Simulation summary

| Crystal | Symmetry | System | Method | Remark | Base-10 logarithm of the solid solubility of boron at 100 °C in atoms per matrix atom | Base-10 logarithm of the solid solubility of boron at 400 °C in atoms per matrix atom | Base-10 logarithm of the solid solubility of boron at 800 °C in atoms per matrix atom |
|---|---|---|---|---|---|---|---|
| Ti₂AlC | P6₃/mmc, #194 | boron interstitial (Bᵢ), under 1 bar each of B2H6 and H2, if no compound forms | RPBE on rescaled r2SCAN geometries | not checked against measurements; beyond the dilute limit, so only a formal value | 0.9 | 2.8 | 3.9 |
| Co | Fm-3m | B trapped at a vacancy, ferromagnetic, vacancies in equilibrium, under 1 bar each of B2H6 and H2, if no compound forms | PBEsol on rescaled RPBE geometries | not checked against measurements; beyond the dilute limit, so only a formal value | 0.5 | 3.5 | 5.0 |